Computed values

* gaseous RhO⁺, triplet, cation of: rhodium monoxide: ωB97X-D3(BJ) distance between Rh and O 1.633 angstrom
* gas-phase protolysis Rh(C2H4)2(acac) + CH3OH → Rh(C2H4)2(CH3O) + Hacac, Hacac: acetylacetone (enol), acac: acetylacetonate: ωB97X-D3(BJ) length of the reacting Rh–O bond in the first reactant 2.05 angstrom, Mayer bond order of the reacting Rh-O bond in the first reactant 0.72, q(Rh) (Hirshfeld, reactant 1) 0.36 e, length of the reacting H–O bond in the second reactant 0.96 angstrom, MBO of the reacting H–O bond in reactant 2 0.98
* gaseous Rh(hfac)(CO)2, name: dicarbonyl(hexafluoroacetylacetonato)rhodium: ωB97X-D3(BJ) center-to-ligand Rh-O separation 2.048 angstrom, center-to-ligand Rh-C separation 1.864 angstrom, C–Rh–C angle 91 degrees, smallest C–Rh–O bond angle 90 degrees, maximum C-Rh-O angle 179 degrees, O–Rh–O angle 89 degrees
* transition state of the gas-phase ligand exchange Rh(acac)(cod) + SiH2Cl2 → Rh(cod)Cl + SiH2ClOC(CH3)(CHC(CH3)(O)), singlet path; acac: acetylacetonate, cod: 1,5-cyclooctadiene: ωB97X-D3(BJ) breaking Rh–O bond length 2.13 angstrom, MBO(Rh–O) for the breaking bond 0.31, breaking Si–Cl bond length 2.29 angstrom, MBO(Si–Cl) for the breaking bond 0.73, incipient Rh–Cl bond distance 2.45 angstrom, Mayer bond index for the forming Rh-Cl bond 0.49
* product complex of the gas-phase ligand exchange Rh(acac)(cod) + Si2H6 → RhH(cod) + CH3C(O)CHC(CH3)OSiH2SiH3, singlet; acac: acetylacetonate, cod: 1,5-cyclooctadiene: ωB97X-D3(BJ) scissile Rh–O bond distance 3.29 angstrom, MBO of the Rh–O bond that breaks in the reaction 0.00, scissile Si–H bond distance 1.90 angstrom, MBO of the Si–H bond that breaks in the reaction 0.33, Rh-H bond distance (bond that forms during the reaction) 1.59 angstrom, Rh-H MBO (bond formed on reaction) 0.62
* gas-phase protolysis Rh(C2H4)2(acac) + HCl → Rh(C2H4)2Cl + Hacac, Hacac: acetylacetone (enol), acac: acetylacetonate: ωB97X-D3(BJ) length of the reacting Rh–O bond in the first reactant 2.05 angstrom, Mayer bond order of the reacting Rh-O bond in the first reactant 0.72, q(Rh) (Hirshfeld, reactant 1) 0.36 e, length of the reacting H–Cl bond in the second reactant 1.28 angstrom, MBO of the reacting H–Cl bond in reactant 2 0.99
* reactant complex of the gas-phase protolysis Rh(acac)3 + CH3OH → Rh(CH3O)(acac)2 + Hacac, singlet; Hacac: acetylacetone (enol), acac: acetylacetonate: ωB97X-D3(BJ) scissile Rh–O bond distance 2.00 angstrom, MBO of the Rh–O bond that breaks in the reaction 1.04, scissile H–O bond distance 0.97 angstrom, MBO of the H–O bond that breaks in the reaction 0.94, Rh-O bond distance (bond that forms during the reaction) 4.09 angstrom, Rh-O MBO (bond formed on reaction) 0.00
* gaseous Rh(O2CH)3⁺, doublet, cation of: tris(formato)rhodium: ωB97X-D3(BJ) center-to-ligand Rh-O separation 1.999 angstrom, narrowest O–Rh–O angle 65 degrees, max. bond angle O-Rh-O 167 degrees